First-principles data

r²SCAN predicts that an O atom (bonded to 2 In and 1 Ga; 3.75 Å from the defect) at interstitial H (charge -1; as a hydroxyl; nearest metals In at 2.7 Å, In at 2.7 Å, In at 2.7 Å, Ga at 2.8 Å and In at 3.2 Å) in a-In-Ga-O (cation ratio In:Ga = 3:1) (remark: not checked against measurements; a learned potential made the glass; metals trap two of the electrons, and in HSE06 such forms are almost never as stable as charge +1; includes a lasting rearrangement of the glass; without the cell's charged background, about 0.2 eV higher per unit of positive charge; with the core hole its sign may differ) has an initial-state O 1s binding-energy shift (relative to its element's mean in the defect-free film) of -0.48 eV and an initial-state O 1s binding-energy shift (relative to the same atom without the defect) of 0.42 eV. r2SCAN on r2SCAN+rVV10 geometries predicts that a C atom (bonded to 2 O, and to O of the surface) of intact adsorbed CO2 on pristine am-InGaZnO4 surface (adsorbed at a surface density of 0.86 × 10¹⁴ per cm²) (remark: one small patch, and a learned potential made the glass; a bond of the surface opens) has a Bader charge of C (ground state) of 2.29 e. r2SCAN + spin-orbit coupling gives LiMo6S8 in R-3 (r2SCAN structure) a ballistic conductance per area (across the (0001) plane) of 0.240 ×10¹⁵ S/m², a ballistic conductance per area (across the (10-10) plane) of 0.200 ×10¹⁵ S/m², a ballistic conductance per area (across the (11-20) plane) of 0.199 ×10¹⁵ S/m² and a ballistic conductance per area (across the (10-11) plane) of 0.210 ×10¹⁵ S/m². r²SCAN predicts that a carbon–hydrogen defect pair (C_O–H_i) in monoclinic HfO2 in P2_1/c, monoclinic (charge +3, at a 3-fold site of O, C1 symmetry, local vibrational mode: the 2nd highest of 5, a bend or wag of H across its bond to C) has a harmonic wavenumber of 1292 cm-1, a harmonic wavenumber (¹³C in place of ¹²C at the defect's C) of 1291 cm-1 and a harmonic wavenumber (¹⁸O in place of ¹⁶O at an O 1.43 Å from the defect's C) of 1290 cm-1. scalar-relativistic LDA gives a free pair of neutral lanthanum and mercury atoms (lowest-lying state found, central collision (b = 0), energy in the centre-of-mass frame) (remark: not checked against measurements) a distance of closest approach (at 1000 eV) of 0.781 Å and a distance of closest approach (at 3000 eV) of 0.577 Å. ωB97M-V//ωB97X-D3(BJ) predicts that the gas-phase dissociation AlMe2(CH2Ph)⁺ → AlMe(CH2Ph) + CH3⁺ (remark: not checked against measurements) has a dissociation energy at 0 K of 5.84 eV. LAK on r2SCAN geometries gives an O atom (bonded to 2 Ga; to 3 Ga without the defect; 2.50 Å from the defect) at an O vacancy (charge +2; the missing O was bonded to 2 In and 2 Ga; nearest metals Ga at 2.0 Å, In at 2.4 Å, In at 3.0 Å, Ga at 3.1 Å and In at 3.3 Å) in amorphous In-Ga oxide (In:Ga = 1:5) (remark: such values missed their lab check; a learned potential made the glass; includes a lasting rearrangement of the glass; the sign means little, as η is near 1) a quadrupole coupling C_Q of ¹⁷O of 5.33 MHz. transition-state theory on optB88-vdW//r2SCAN+rVV10 predicts that WCl5 adsorbed on bare Cu(111) (0.88 nm² cell, gas at 10 Pa) (remark: not checked against measurements) has a log10 of the equilibrium fractional coverage by the intact molecule, ignoring reactions (250 °C) of 0.0. r2SCAN+rVV10 predicts that a C atom (bonded to H and 3 F) of intact adsorbed CHF3 on bare C54-phase TiSi2(001) (adsorbed at a surface density of 0.64 × 10¹⁴ per cm²) (remark: the thin slab distorts; the surface is metastable, as it has a lower form) has a bond length C-H of 1.09 Å, a shortest bond length C-F of 1.32 Å, a longest bond length C-F of 1.39 Å and a height above the adsorbate-free surface's top heavy atom of 3.2 Å. rev-vdW-DF2 predicts that the reaction CH3OH* → CH3O* + H* on Rh(211) (remark: not checked against measurements) has a reaction energy (each species adsorbed separately) of -0.51 eV. r2SCAN+rVV10 gives a free-standing (100) slab of antipolar orthorhombic (Pbca) ZrO2 with 6 cation layers (Miller indices referred to a 10.1 × 5.3 × 5.1 Å cell, 1 HCl adsorbed per 27 Å² surface cell on each side) (remark: not checked against measurements) an effective coordination number in cation layer 1 (counted from the surface, mean of both faces) of 6.3, an effective coordination number in cation layer 2 (counted from the surface, mean of both faces) of 6.8 and an effective coordination number in cation layer 3 (counted from the surface, mean of both faces) of 6.85. PBE0-D3(BJ)//ωB97X-D3(BJ) predicts that the gas-phase ion-pair formation e⁻ + MeNH2 → NHMe⁺ (rearranged) + H⁻ + e⁻ (parent molecule: methylamine) (remark: not checked against measurements) has a thermochemical threshold energy at 0 K of 9.56 eV.